Simulation summary

compound & case & method & CBM depth below vacuum [eV] \\
\hline
PSi & sheet & GGA-PBEsol & 4.00 \\